Simulation summary

ωB97M-V//ωB97X-D3(BJ) run on gas-phase dissociation HfEt → Hf + C2H5 (remark: not checked against measurements; an atom's spin-orbit lowering may be too small) finished: bond cleavage energy at 0 K = 2.71 eV
r²SCAN+rVV10 run on zinc-doped TiO₂ anatase (1 Zn in place of titanium and 1 vacant oxygen site in 16 formula units), configuration: lowest-energy found, stress: none, space group: Pm (remark: not checked against measurements) finished: average bond length dav of Ti = 1.932 angstrom, ECN of Ti = 5.7, average bond length dav of Zn = 2.023 angstrom, ECN of Zn = 4.6
r²SCAN on HSE06 geometries run on ferroelectric orthorhombic hafnia, oxygen divacancy (V_O–V_O), charge -1, spin 1/2, on the O site with 4 Hf at a mean 2.18 Å and the O site with 4 Hf at a mean 2.18 Å, about C1 symmetry, nucleus: Hf with 5 O at 2.10 to 2.23 Å, with the most spin (remark: this charge is never the stable one; the electron may be partly the host's own) finished: net spin within the atom's Voronoi cell = 0.259 electrons
ωB97M-V/SMD//B3LYP-D4 run on aqueous-phase B–O bond scission by H2O, assisted by H₃PO₄, in the B(OH)F–OSi(OH)₃ cluster model of borosilicate glass, 3 added explicit waters, c(etchant) = 1 mol/L, along the associative path (remark: this method missed its lab check) finished: electronic energy of the pre-reaction complex with respect to the separated reactants = -54.7 kJ/mol, electronic energy ΔE of the first TS (formation of the boron-oxygen bond) with the isolated reactants as zero = -47.2 kJ/mol, electronic energy change from the separated reactants to the first intermediate (adduct) = -67.9 kJ/mol, TS2 electronic energy (H transfer, vs. free reactants) = -63.8 kJ/mol, electronic energy of the addition intermediate Int2 relative to the separated-reactant asymptote = -63.5 kJ/mol, relative electronic energy of TS3 (B–O scission with H transfer, separated reactants = 0) = -28.8 kJ/mol
HSE06 (partly with r²SCAN force constants) + T-matrix and Boltzmann transport run on ZnInGaO₄ (indium gallium zinc oxide) (#160), Er substituting for Ga (Er_Ga), ordered model, charge q = 0, n_def = 1×10²⁰ cm⁻³ (remark: the same calculation in r2SCAN missed its lab check; the real, disordered material conducts heat much less well) finished: in-plane (⊥ c) lattice thermal conductivity at room temperature = 22.4 W/(m K), lattice thermal conductivity along the c axis at room temperature = 17.1 W/(m K)
r²SCAN ΔSCF on r²SCAN+rVV10 geometries run on 0.25 ML O(fcc)/Ir(111)-(2×2), O atom (bonded to 2 H, and to Ir of the surface) of intact adsorbed H2O, at a coverage of 0.98/nm² finished: O 1s core-level binding energy relative to EF (calibrated against one experimental peak) = 533.49 eV
r²SCAN-D4//ωB97X-D3(BJ) run on gaseous Ru(dmae)2, name: bis(2-dimethylaminoethoxo)ruthenium (remark: the singlet is spin-contaminated, so the true gap may differ much; a ground state's spin is unsure) finished: ΔE(triplet → singlet) excluding zero-point energy = 0.03 eV
r²SCAN+rVV10//rev-vdW-DF2 run on W(C₂H₄)F₅ adsorbed on the W (110) facet (remark: the same calculation in rev-vdW-DF2 missed its lab check; a bond is so stretched that an adsorbate may be little more than its pieces) finished: formation energy relative to W(s), CH₄(g), HF(g) and H₂(g) = -3.76 eV
HISS run on 4H-silicon carbide, F–vacancy complex (F_C–V_Si), at the h site of Si and the k site of C, spin moment 1 μB in charge state +2 and 2 μB in charge state +1 (remark: may be a broken-symmetry spin state) finished: mass-weighted structural difference ΔQ = (Σ mi ΔR_i²)^½ between charge states +2 and +1 = 0.76 amu^½ Å, maximum displacement of any atom between the q = +2 and q = +1 geometries = 0.07 angstrom
r²SCAN+rVV10 with HSE06 band edges run on alpha-arsenic selenide, Sn substituting for As (Sn_As), 4e site, 3 × Se at avg. 2.42 Å, all Δμ = 0 vs. the pure elements (remark: not checked against measurements) finished: energy of defect formation with the Fermi level at the gap centre = -0.10 eV, ground-state defect charge for EF − EV = Eg/2 = -1 e
B2GP-PLYP-D3(BJ)//ωB97X-D3(BJ) run on gas-phase dissociative electron attachment e⁻ + Al(hfac) → Al⁻ + hfac, hfac: hexafluoroacetylacetonato (remark: not checked against measurements) finished: thermodynamic energy threshold E_thr at 0 K = 5.12 eV
rev-vdW-DF2 on r²SCAN+rVV10 geometries run on amorphous HfAl2O5, reaction Al-O + H2O → Al-OH + H-O of one molecule with one Al-O bond, at one 1.75 Å bond picked as typical, with the attacked Al bonded to 4 O, and the leaving O to 1 Al and 2 Hf at angles of 96° and 126° to the bond (remark: barely checked against measurements; a learned potential made the glass; other bonds change too; probably about 0.2 eV too low, to judge by coupled cluster on molecules; the search is unsure in glasses with a metal; the attacked bond doesn't fully break) finished: Ea (from the molecule's lowest state next to the bond) = 0.85 eV